First-principles data

Q: What does a mean-field microkinetic model on RPBE//rev-vdW-DF2 (worse than guessing on published processes) give for thermal ALD of Mo on Mo(110) from Mo((CH3)3CN)2Cl2, then chd (doses: 10 Pa for 2 s then 100 Pa for 10 s, with 5 s purges, chd: 1,3-cyclohexadiene) (remark: this model missed its lab check; the model has no sink for the precursor's carbon, so any that stays limits growth; no growth of Mo, with solid Mo2C favoured; that may be false, as this functional puts deposition too far uphill)?
A: The net Mo gain per ALD cycle at a substrate temperature of 300 °C is 0.00 atoms/nm² and the net Mo gain per ALD cycle at a substrate temperature of 400 °C is 0.00 atoms/nm².

Q: What does a mean-field microkinetic model on rev-vdW-DF2 (worse than guessing on published processes) give for thermal ALD of MoSi2 on Si-terminated tetragonal MoSi2(112) from MoCl4, then SiH3N(CH3)2 (doses: 10 Pa for 2 s then 100 Pa for 10 s, with 5 s purges) (remark: this model missed its lab check; some by-products' volatility is assumed; saturation is unsure, as dense layers rebuild the surface; self-limited growth, with solid C favoured; the amount may depend on the film's assumed reach)?
A: The net Mo gain per ALD cycle at a substrate temperature of 400 °C is 12 atoms/nm² and the net Si gain per ALD cycle at a substrate temperature of 400 °C is 24 atoms/nm².

Task: estimate the a mean-field microkinetic model on r2SCAN+rVV10//rev-vdW-DF2 (worse than guessing on published processes) result for Mo3Si thermal ALD with alternating MoOCl4 and SiH3N(CH3)2 pulses, MoOCl4 first, on Si-terminated Mo3Si(110) (doses: 10 Pa for 2 s then 100 Pa for 10 s, with 5 s purges) (remark: this model missed its lab check; some by-products' volatility is assumed; saturation is unsure, as dense layers rebuild the surface; self-limited growth, off the film's composition; the amount may depend on the film's assumed reach).
Answer: net Mo gain per ALD cycle at a substrate temperature of 400 °C 0.75 atoms/nm² and net Si gain per ALD cycle at a substrate temperature of 400 °C 1.5 atoms/nm²